DFT results

- Pt$_{5}$AuZn$_{4}$ (#123): r2SCAN meta-GGA reflectance at 450 nm 53 %, reflectance at 550 nm 59 %, reflectance at 633 nm 62 %, reflectance at 650 nm 63 %
- HfRh$_{5}$Al$_{4}$ (#123): r2SCAN meta-GGA reflectance at 450 nm 44 %, reflectance at 550 nm 49 %, reflectance at 633 nm 55 %, reflectance at 650 nm 56 %
- CaIrP (Pmc21): r2SCAN meta-GGA reflectance at 450 nm 47 %, reflectance at 550 nm 38 %, reflectance at 633 nm 39 %, reflectance at 650 nm 40 %
- TaNi$_{2}$Ir (#63): r2SCAN meta-GGA reflectance at 450 nm 62 %, reflectance at 550 nm 60 %, reflectance at 633 nm 60 %, reflectance at 650 nm 60 %
- Ti3Rh2In3 (P-62m): r2SCAN meta-GGA reflectance at 450 nm 52 %, reflectance at 550 nm 54 %, reflectance at 633 nm 53 %, reflectance at 650 nm 55 %
- Cu$_{5}$Au$_{2}$Si (#139): r2SCAN meta-GGA reflectance at 450 nm 53 %, reflectance at 550 nm 59 %, reflectance at 633 nm 70 %, reflectance at 650 nm 71 %
- ZnPd$_{2}$PtO$_{6}$ (#65): r2SCAN meta-GGA reflectance at 450 nm 43 %, reflectance at 550 nm 45 %, reflectance at 633 nm 45 %, reflectance at 650 nm 45 %
- MoAl (#129): r2SCAN meta-GGA reflectance at 450 nm 56 %, reflectance at 550 nm 48 %, reflectance at 633 nm 44 %, reflectance at 650 nm 44 %
- Pd$_{6}$InAs (#123): r2SCAN meta-GGA reflectance at 450 nm 66 %, reflectance at 550 nm 66 %, reflectance at 633 nm 66 %, reflectance at 650 nm 65 %
- ScNbFe2 (Fm-3m): r2SCAN meta-GGA reflectance at 450 nm 55 %, reflectance at 550 nm 57 %, reflectance at 633 nm 58 %, reflectance at 650 nm 59 %
- Sc6Rh5Ga (Immm): r2SCAN meta-GGA reflectance at 450 nm 31 %, reflectance at 550 nm 38 %, reflectance at 633 nm 55 %, reflectance at 650 nm 58 %
- Mg2Rh5AuB2 (P4/mbm): r2SCAN meta-GGA reflectance at 450 nm 51 %, reflectance at 550 nm 58 %, reflectance at 633 nm 57 %, reflectance at 650 nm 57 %